Computed values

Within HSE, a neutral C vacancy (next to 6 Ta) in Ta2W3C5 (P-6m2) (40-atom cell, from the pure elements) (remark: doubtful: it includes the strain energy of another functional's geometry) is found to have a formation energy of 0.8 eV.